DFT results

compound, system, theory, remark, "energy released on binding a free CH3 radical, E_F at the VBM of Si [eV]", "E_b (>0 bound, free CH3 radical reference) at midgap E_F of Si [eV]", "E_b relative to an isolated CH3 radical (positive if bound), E_F at the conduction-band minimum of Si [eV]"
Si dangling bond (backed by two O and one Si) with added CH3 near the interface of SiO2 on Si(001) (model 2), "z = 0.9 Å into amorphous SiO2, with z = 0 at interface 1", HISS, "one site in one model; the defect moves or rebonds away from this site; the site was built around H, so may be tight; a lower structure may be missing; its depth differs with its charge; not checked against measurements", 1.51, 2.21, 2.91